First-principles data

* amorphous In-Zn oxide (In:Zn = 1:2), In atom (with a share of the trapped electrons; neighbours O at 2.08, 2.08, 2.32 and 2.36 Å; nearest metal In at 2.91 Å; 3.43 Å from the defect) at interstitial H (charge -1; as a hydroxyl; nearest metals Zn at 2.5 Å, Zn at 2.6 Å, Zn at 2.7 Å, Zn at 2.8 Å and Zn at 2.9 Å): LAK on r2SCAN geometries (remark: such values missed their lab check, which had only other elements; a learned potential made the glass; it may ionize in a larger cell; metals trap two of the electrons, and in HSE06 such forms are almost never as stable as charge +1; includes a lasting rearrangement of the glass) C_Q(¹¹⁵In) -335 MHz, η (EFG) 0.75
* amorphous In-Ga oxide (In:Ga = 2:1), In atom (bonded to 5 O; 2.76 Å from the defect) at interstitial H (charge -1; as a hydroxyl; nearest metals In at 2.8 Å, In at 2.8 Å, In at 3.0 Å, In at 3.0 Å and In at 3.2 Å): LAK on r2SCAN geometries (remark: such values missed their lab check, which had only other elements; a learned potential made the glass; metals trap two of the electrons, and in HSE06 such forms are almost never as stable as charge +1; includes a lasting rearrangement of the glass) C_Q(¹¹⁵In) -214 MHz
* amorphous In-Ga-Zn oxide (In:Ga:Zn = 3:1:1), In atom (with a share of the trapped electrons; neighbours O at 2.14, 2.15, 2.23 and 2.41 Å; nearest metal In at 2.85 Å; 4.0 Å from the defect) at interstitial H (charge -1; as a hydroxyl; nearest metals Zn at 2.3 Å, In at 2.5 Å, Zn at 2.5 Å, In at 2.7 Å and In at 3.0 Å): HSE06 on r2SCAN geometries (remark: such values missed their lab check, which had only other elements; a learned potential made the glass; metals trap two of the electrons, and in HSE06 such forms are almost never as stable as charge +1) C_Q(¹¹⁵In) -325 MHz, η (EFG) 0.46
* amorphous InGaZnO_x (In/Ga/Zn molar ratio 2/3/1), In atom (bonded to 6 O; 3.44 Å from the defect) at an O vacancy holding one H (charge +1; as H on metal; the missing O was bonded to 2 In and 2 Ga; nearest metals Ga at 1.9 Å, In at 2.3 Å, Ga at 2.5 Å, In at 2.8 Å and Ga at 3.6 Å): LAK on r2SCAN geometries (remark: such values missed their lab check, which had only other elements; a learned potential made the glass) C_Q(¹¹⁵In) -242 MHz
* amorphous InZnO_x (In/Zn = 2/1), In atom (bonded to 5 O at 2.09 to 2.17 Å), no defects, quench #4: HSE06 on r2SCAN geometries (remark: such values missed their lab check, which had only other elements; a learned potential made the glass) C_Q(¹¹⁵In) 258 MHz
* amorphous In-Ga-Zn oxide (In:Ga:Zn = 2:1:2), In atom (bonded to 5 O; 3.63 Å from the defect) at interstitial H (charge -1; as a hydroxyl; nearest metals In at 2.6 Å, Zn at 2.6 Å, Zn at 2.6 Å, In at 2.7 Å and In at 2.8 Å): r²SCAN (remark: such values missed their lab check, which had only other elements; a learned potential made the glass; it may ionize in a larger cell; metals trap two of the electrons, and in HSE06 such forms are almost never as stable as charge +1) C_Q(¹¹⁵In) 175 MHz, η (EFG) 0.83
* amorphous InGaZnO4 of low density (4.75 g/cm³), In atom (bonded to 5 O; 3.76 Å from the defect) at two interstitial H from a split H2 (charge 0; as one H on metal and a hydroxyl; the metals nearest to either H are Zn at 1.9 Å, In at 1.9 Å, Ga at 2.4 Å, In at 2.5 Å and Zn at 3.2 Å): r²SCAN (remark: such values missed their lab check, which had only other elements; a learned potential made the glass) C_Q(¹¹⁵In) -175 MHz, η (EFG) 0.86
* amorphous InGaO_x (In/Ga = 3/1), In atom (neighbours O at 2.10, 2.20, 2.20, 2.20 and 2.39 Å; H at 1.89 Å; nearest metal In at 3.04 Å; 1.89 Å from the defect) at an O vacancy holding one H (charge +1; as H on metal; the missing O was bonded to 3 In and 1 Ga; nearest metals In at 2.1 Å, In at 2.1 Å, Ga at 2.4 Å, In at 2.6 Å and In at 3.6 Å): HSE06 on r2SCAN geometries (remark: such values missed their lab check, which had only other elements; a learned potential made the glass) C_Q(¹¹⁵In) -92 MHz, η (EFG) 0.45
* amorphous InGaZnO_x (In/Ga/Zn molar ratio 1/1/2), In atom (neighbours O at 2.08, 2.11, 2.17, 2.18, 2.26 and 2.28 Å; nearest metal In at 3.09 Å; 2.71 Å from the defect) at interstitial H (charge +1; as a hydroxyl; nearest metals In at 2.7 Å, In at 2.8 Å, Zn at 2.9 Å, Zn at 2.9 Å and Ga at 3.1 Å): HSE06 on r2SCAN geometries (remark: such values missed their lab check, which had only other elements; a learned potential made the glass) C_Q(¹¹⁵In) -107 MHz, η (EFG) 0.53
* amorphous In-Ga oxide (In:Ga = 1:2), In atom (neighbours O at 2.02, 2.07, 2.17, 2.18 and 2.24 Å; nearest metal Ga at 3.08 Å; 3.07 Å from the defect) at an O vacancy (charge +2; the missing O was bonded to 1 In and 2 Ga; nearest metals Ga at 2.4 Å, In at 2.5 Å, Ga at 2.5 Å, In at 3.1 Å and Ga at 3.6 Å): LAK on r2SCAN geometries (remark: such values missed their lab check, which had only other elements; a learned potential made the glass; includes a lasting rearrangement of the glass) C_Q(¹¹⁵In) -236 MHz, η (EFG) 0.40
* non-crystalline In2O3, In atom (bonded to 6 O at 2.11 to 2.35 Å) (the lower in coupling of 2 such), no defects, quench #5: r²SCAN (remark: such values missed their lab check, which had only other elements; a learned potential made the glass) C_Q(¹¹⁵In) -126 MHz, η (EFG) 0.67
* amorphous InGaZnO_x (In/Ga/Zn molar ratio 1/1/4), In atom (bonded to 5 O at 2.08 to 2.27 Å), no defects, quench #6: HSE06 on r2SCAN geometries (remark: such values missed their lab check, which had only other elements; a learned potential made the glass) C_Q(¹¹⁵In) -184 MHz